compound  symmetry  method  remark  E_mix (ref. Mg2LaZn2 and Mg2LaHg2, both I4/mmm) [meV per atom]
Mg4La2Zn3Hg  #38  PET-OMat-S (machine-learned potential)  doubtful: the cell and its end members may not have kept one structure  2.194
Mg2LaZnHg  #63  DFT-PBEsol  doubtful: the cell and its end members may not have kept one structure  -2.782